Computed values

Calculations on the reaction O-H* + Ru(EtCp)2 → O-Ru(EtCp)* + EtCpH (Ru(EtCp)2 = bis(ethylcyclopentadienyl)ruthenium) at a full inhibitor layer of ethanol (bound by EtOH + OH* → C2H5O* + H2O; 3.4 per nm²) on amorphous MoO3 with 4.1 OH per nm² (a model of molybdenum's native oxide) (1.46 nm² cell) with rev-vdW-DF2//r²SCAN+rVV10 (remark: not checked against measurements; one patch of a glass that a learned potential made) yield an energy change of reaction from isolated reactants to adsorbed products of -0.43 eV and a reaction energy from the separated reactants to the separated products of 0.63 eV.

Calculations on tetrakis(dimethylamido)hafnium adsorbed on a full inhibitor layer of acetone (bound by acetone → C3H5O* + ½ H2; 4.7 per nm²) on bare W(110) surface (surface cell area 1.48 nm²) with optB88-vdW//r²SCAN+rVV10 (remark: not checked against measurements) yield a molecular ΔE_ads (negative for binding) of -0.96 eV.

Calculations on HfCl4 adsorbed on a full inhibitor layer of butyltrihydroxysilane (bound by Si(nBu)(OH)3 → SiC4H11O3* + ½ H2; 5.1 per nm²) on bare Ru(0001) surface (surface cell area 1.57 nm²) with rev-vdW-DF2//r²SCAN+rVV10 (remark: not checked against measurements) yield a molecular ΔE_ads (negative for binding) of -0.32 eV.

With transition-state theory on rev-vdW-DF2//r²SCAN+rVV10, we obtain for the reaction C12H28NSi* + H2 → SiMe2(nOct)(NMe2) + H* at a full inhibitor layer of (dimethylamino)dimethyl(octyl)silane (bound by SiMe2(nOct)(NMe2) → SiC12H28N* + ½ H2; 1.3 per nm²) on bare Cu(111) surface (lateral cell area 1.48 nm², under 10 Pa of gas) (remark: r2SCAN+rVV10 missed its lab check on layers' densities and losses; crowded by its periodic images) a log10(r_net / s⁻¹) per site at 150 °C, competing reactions neglected of -3.5, a log10(r_net / s⁻¹) per site at 250 °C, competing reactions neglected of -2.2, a log10(r_net / s⁻¹) per site at 350 °C, competing reactions neglected of -1.4 and a log10(r_net / s⁻¹) per site at 450 °C, competing reactions neglected of -0.7.

With transition-state theory on r²SCAN+rVV10, we obtain for the reaction [C2H3O2]* + Mo(MeCp)(CO)2(NO) → [C2H3O2]Mo(MeCp)(CO)(NO)* + CO (Mo(MeCp)(CO)2(NO) = dicarbonyl(methylcyclopentadienyl)(nitrosyl)molybdenum) at a full inhibitor layer of acetic acid (bound by AcOH + OH* → C2H3O2* + H2O; 3.4 per nm²) on amorphous SiO2 with 4.1 OH per nm² (1.45 nm² cell, gas at 10 Pa) (remark: not checked against measurements; from a constrained structure, not a true saddle; one patch of a glass that a learned potential made; the slab has a lower form; with estimated vibrations) a log10(r_net / s⁻¹) per site at 150 °C, competing reactions neglected of -11.7, a log10(r_net / s⁻¹) per site at 250 °C, competing reactions neglected of -9.7 and a log10(r_net / s⁻¹) per site at 350 °C, competing reactions neglected of -8.3.

Calculations on the reaction butanal → butanal* (bound by its C and its O, with one of the surface's OH pulled off it and onto the C) on Cu2O(100) with bridging OH at an areal density of 5.6/nm², standing in for copper's native oxide (lateral cell area 1.43 nm², under 10 Pa of gas) with transition-state theory on r²SCAN+rVV10 (remark: this method missed its lab check on sticking probabilities; the product can fall back, so it assumes a further step that takes 1 s) yield a log10(r_net / s⁻¹) per site at 150 °C, competing reactions neglected of -4.5, a log10(r_net / s⁻¹) per site at 250 °C, competing reactions neglected of -6.4, a log10(r_net / s⁻¹) per site at 350 °C, competing reactions neglected of -7.7 and a log10(r_net / s⁻¹) per site at 450 °C, competing reactions neglected of -8.6.

With HSE06-D3(BJ)//r²SCAN+rVV10, we obtain for the reaction Ru(cymene)(chd·H)* + H2 → RuH(cymene)(chd·H)* + H* (with that H on an atom that held the fragment) on amorphous Si3N4 with 4.3 NH2 and 4.3 NH per nm², carrying the product of N-H* + Ru(cymene)(chd) → N-Ru(cymene)(chd·H)* (surface cell area 1.16 nm²) (remark: not checked against measurements; a lower path may exist; its edge-sharing tetrahedra may be unusually reactive; one patch of a glass that a learned potential made; the reference surface relaxed to a lower form; the slab has a lower form; the surface rearranged as it relaxed) an activation energy from the adsorbed state of 0.97 eV and an energy of the transition state with respect to the separated reactants of 0.83 eV.

Calculations on the reaction [C4H9S]* + LaCp3 → C5H5* + [C4H9S]La(C5H5)2* (LaCp3 = tris(cyclopentadienyl)lanthanum) at a full inhibitor layer of butanethiol (bound by BuSH + OH* → C4H9S* + H2O; 3.3 per nm²) on a-HfO2 with a surface OH coverage of 6.7 per nm² (lateral cell area 1.19 nm², under 10 Pa of gas) with transition-state theory on ωB97M-V//r²SCAN+rVV10 (remark: not checked against measurements; an unconfirmed saddle; one patch of a glass that a learned potential made; with estimated vibrations) yield an Arrhenius activation energy at 250 °C, relative to the adsorbed state of 1.33 eV, a log10 of the rate constant from the adsorbed state in s⁻¹ at 250 °C of 0.3 and a log10(forward TOF / s⁻¹) at 250 °C, without the back reaction of -0.5.

With transition-state theory on rev-vdW-DF2//r²SCAN+rVV10, we obtain for the reaction [C4H7O]* + MoF6 → F* + [C4H7O]MoF5* at a full inhibitor layer of butanal (bound by butanal → C4H7O* + ½ H2; 5.9 per nm²) on bare Mo(110) surface (lateral cell area 1.54 nm², under 10 Pa of gas) (remark: not checked against measurements; each molecule is taken to wait as the bound ion; from a constrained structure, not a true saddle; other bonds change too; the adsorbed precursor is ionized, so this holds only at about one per cell; the product can fall back, so it assumes a further step that takes 1 s; the top may be a constrained point on the way into the layer; with estimated vibrations) a log10(r_net / s⁻¹) per site at 250 °C, competing reactions neglected of -10.3, a log10(r_net / s⁻¹) per site at 400 °C, competing reactions neglected of -10.3 and a log10(r_net / s⁻¹) per site at 550 °C, competing reactions neglected of -10.7.

Calculations on the reaction Mo(CO)2(NO)* + H2 → MoH(CO)2(NO)* + H* (with that H on an atom that held the fragment) on amorphous WO3 with 4.1 OH per nm² (a model of tungsten's native oxide), carrying the product of O-H* + Mo(MeCp)(CO)2(NO) → O-Mo(CO)2(NO)* + MeCpH (surface cell area 1.46 nm²) with HSE06-D3(BJ)//r²SCAN+rVV10 (remark: not checked against measurements; a lower path may exist; one patch of a glass that a learned potential made; the path was followed in a higher electronic state; the precursor's own reaction is doubtful) yield an energy of the transition state with respect to the separated reactants of 1.19 eV.

Calculations on the reaction Mo(CO)6 → Mo(CO)5* + CO* at a full inhibitor layer of pyridine (bound by pyridine → C5H4N* + ½ H2; 4.5 per nm²), less one molecule per cell, on bare TiN(100) surface (lateral cell area 1.78 nm², under 10 Pa of gas) with transition-state theory on r²SCAN+rVV10 (remark: not checked against measurements; its electronic state is in doubt; the product can fall back, so it assumes a further step that takes 1 s; with estimated vibrations) yield a log10(r_net / s⁻¹) per site at 150 °C, competing reactions neglected of -12.7, a log10(r_net / s⁻¹) per site at 250 °C, competing reactions neglected of -13.3 and a log10(r_net / s⁻¹) per site at 350 °C, competing reactions neglected of -13.7.

Calculations on the reaction Si-H* + Hf(OtBu)4 → Si-OtBu* + HfH(OtBu)3 (Hf(OtBu)4 = tetrakis(tert-butoxo)hafnium) on fully H-covered 4H-SiC(0001) with one adatom on each top Si site (surface cell area 1.56 nm²) with optB88-vdW//r²SCAN+rVV10 (remark: r2SCAN+rVV10 missed its lab check on barriers; a lower path may exist; on the hexagonally stacked one of this polytype's two terraces) yield an activation energy from the adsorbed state of 2.88 eV and an energy of the transition state with respect to the separated reactants of 1.91 eV.